DFT results

When a parallel-plate capacitor of wurtzite-type Al0.67Sc0.33N(0001) with both Pt(111) plates grounded (8 cation planes thick, ordered alloy with zigzag chains of the rarer cation, fcc Pt strained to fit the film, abrupt single-domain model, with 1/3 H added for each outermost cation at its top interface, polarized toward the top interface, planes counted from the interface that the polarization points away from) is calculated with r2SCAN+rVV10 (remark: not checked against measurements), the DOS at the Fermi level in cation layer 1 is 0.021 per eV per cation, the DOS at the Fermi level in cation layer 2 is 0.0027 per eV per cation, the DOS at the Fermi level in cation layer 3 is 0.00032 per eV per cation, the DOS at the Fermi level in cation layer 4 is 7.7e-05 per eV per cation, the DOS at the Fermi level in cation layer 5 is 0.00021 per eV per cation and the DOS at the Fermi level in cation layer 6 is 0.00065 per eV per cation.
We ran r2SCAN+rVV10 on a ferroelectric Pca2_1 Hf0.5Zr0.5O2(001) film sandwiched between Mo(110) electrodes under short-circuit conditions (8 cation planes thick, ordered alloy, bcc Mo strained to fit the film, abrupt single-domain model, polarization counted from cubic fluorite, planes counted from the interface that the polarization points away from) (remark: not checked against measurements) and found that its DOS at the Fermi level in cation layer 1 is 0.097 per eV per cation, its DOS at the Fermi level in cation layer 2 is 0.0058 per eV per cation, its DOS at the Fermi level in cation layer 3 is 0.00031 per eV per cation, its DOS at the Fermi level in cation layer 4 is 2.7e-05 per eV per cation, its DOS at the Fermi level in cation layer 5 is 5.3e-05 per eV per cation and its DOS at the Fermi level in cation layer 6 is 0.00068 per eV per cation.